First-principles data

Molybdenum-vacancy-assisted migration of molybdenum-site gallium in Mo (space group Im-3m) (path: the lowest for long-range travel) was studied in RPBE, where its diffusion barrier equals 1.41 eV. Within r2SCAN ΔSCF on HSE06 geometries, an Al atom (bonded to 3 O at 1.74 to 1.80 Å and 1 N at 1.78 Å; bonded to the added N; 0.5 Å into the amorphous Al2O3 from the interface) at an O vacancy with added N (charge -1; 0.1 Å into the amorphous InGaZnO4 from the interface) in a stack of Al2O3 on InGaZnO4 (both amorphous) (remark: atoms' shifts narrowly missed their lab check; one small model of the interface; includes a wider rearrangement of the stack; the frozen core made Al's shifts 12% off in test molecules) is found to have an Al 2p core-level shift with respect to the mean binding energy in the interior of a-Al2O3 without the defect of -0.93 eV. A C atom (in C14H17Ru; bonded to 2 H and C, and to Ir of the surface) of the adsorbed product of the step Ru(EtCp)2 → C14H17Ru* + H* (Ru(EtCp)2 dissociates at a C-H bond of an ethyl's CH3) on p(2×2)-O/Ir(111) (0.25 ML, fcc hollow) (adsorbed at an areal density of 0.98/nm²) was studied in r2SCAN ΔSCF on r2SCAN+rVV10 geometries (remark: not checked against measurements; the product may have lower forms), where its core-level C 1s binding-energy shift (relative to C bonded to 2 H and 2 C in gaseous Ru(EtCp)2, after adding the adsorbate-free surface's work function) equals -1.99 eV, its initial-state part of the C 1s shift (relative to C bonded to 2 H and 2 C in gaseous Ru(EtCp)2, after adding the adsorbate-free surface's work function) equals 1.03 eV and its final-state (screening) part of the C 1s shift (relative to C bonded to 2 H and 2 C in gaseous Ru(EtCp)2, after adding the adsorbate-free surface's work function) equals -3.02 eV. Within HSE06 ΔSCF on r2SCAN+rVV10 geometries, an O atom (in O4Ru; bonded to Ru, and to C of the surface) of reacted RuO4 (turned into CH3O4Ru (with CH3 from the slab, on Si)) on CH3-functionalized a-SiO2 with 4.1 Si-CH3 sites per nm² (adsorbed at an areal density of 0.69/nm²) (remark: its lab check passed, but had no case like this; one small patch, and a learned potential made the glass; other products may be lower; less sure, as electrons probably drifted into a level that the hole pulls down) is found to have an EB(O 1s) (adsorbate-free surface E_vac = 0, calibrated to one experimental line) of 537.55 eV and an O 1s BE shift from the substrate signal of 0.28 eV. a free-standing (100) slab of tetragonal (P42/nmc) Hf0.5Zr0.5O2 with 8 cation layers (Miller indices referred to a 3.6 × 3.6 × 5.2 Å cell, alternating Hf and Zr planes, 2×1 supercell, clean surfaces) was studied in r2SCAN+rVV10 (remark: not checked against measurements; it may have no barrier to the lower form; only metastable), where its distance between cation planes 7 and 8, counting from the side with the higher vacuum potential equals 1.520 Å. The reaction Ru(dmbd)(CO)3 → Ru(dmbd)(CO)2* + CO* (dissociative adsorption; dmbd = 2,3-dimethylbutadiene) on bare Ru(0001) surface (surface cell area 1.01 nm²) was studied in RPBE//r2SCAN+rVV10 (remark: not checked against measurements), where its adsorption energy before reaction (negative if bound) equals -0.80 eV, its reaction energy relative to the separated reactants equals -0.77 eV and its best-site reaction energy, separated reactants to product (best of the sites found) equals -1.49 eV. Within HSE06, w-AlN:Lu with Lu at 4.17% of cation sites (fully relaxed, single Al46Lu2N48 SQS) (remark: the same calculation in r2SCAN+rVV10 missed its lab check) is found to have an electromechanical coupling coefficient k_t² of 8.0 %. An In atom (bonded to 6 O; 2.88 Å from the defect) at interstitial H (charge -1; as a hydroxyl; nearest metals Zn at 2.6 Å, Zn at 2.7 Å, Zn at 2.8 Å, In at 2.9 Å and In at 3.3 Å) in amorphous InGaZnO4 (cooled at 270 K/ps) was studied in LAK on r2SCAN geometries (remark: such values missed their lab check, which had only other elements; a learned potential made the glass; metals trap two of the electrons, and in HSE06 such forms are almost never as stable as charge +1; includes a lasting rearrangement of the glass), where its nuclear quadrupole interaction constant C_Q(¹¹⁵In) equals 314 MHz. Within r2SCAN+rVV10, (Y, Nb) co-doped monoclinic ZrO2 (P21/c) with 3.12% Y and 3.12% Nb on the cation sites (fully relaxed, single Zr30YNbO64 SQS) is found to have a mean atomic charge of Y from Bader analysis of 2.24 e, a mean atomic charge of Zr from Bader analysis of 2.68 e, a mean atomic charge of Nb from Bader analysis of 2.88 e and a mean atomic charge of O from Bader analysis of -1.34 e. Within ωB97M-V//ωB97X-D3(BJ), the formation of BBr2SiBrCl2 from BBr3 and SiCl2 via gas-phase insertion is found to have a ratio of the Eckart tunneling-corrected to the uncorrected rate constant for the highest TS at 100 °C of 1, a ratio of the Eckart tunneling-corrected to the uncorrected rate constant for the highest TS at 200 °C of 1, a ratio of the Eckart tunneling-corrected to the uncorrected rate constant for the highest TS at 300 °C of 1 and a ratio of the Eckart tunneling-corrected to the uncorrected rate constant for the highest TS at 400 °C of 1. Within ωB97M-V//r2SCAN+rVV10, the reaction O-H* + SiH4 → O-SiH3* + H2 on a-Si2N2O surface with 1.7 NH2 nm⁻², 3.4 OH nm⁻² and 3.4 NH nm⁻² (1.18 nm² surface unit cell) (remark: not checked against measurements; its edge-sharing tetrahedra may be unusually reactive; one patch of a glass that a learned potential made; the gaseous product is hardly bound there; the slab has a lower form) is found to have a ΔE_rxn (separated reactants → adsorbed products) of -0.96 eV. the gas-phase dissociative ionization e⁻ + AgCl(PMe3) → Ag(PMe3) + Cl⁺ + 2 e⁻ was studied in PBE0-D3(BJ)//ωB97X-D3(BJ) (remark: not checked against measurements), where its 0 K thermochemical limit for the reaction equals 17.47 eV.